{"compound": "NbSi2", "space_group": "P6222", "system": "Pt migration by the vacancy mechanism, on Nb's site, paired with a vacancy of Nb", "method": "r²SCAN", "Bader charge of Pt (at the transition state) [e]": -1.21, "magnetic moment of Pt (at the transition state) [μB]": 0, "relaxation volume (at the transition state) [Å³]": 3.2, "shortest Pt-Si distance (at the transition state) [Å]": 2.48, "shortest Pt-Nb distance (at the transition state) [Å]": 2.99}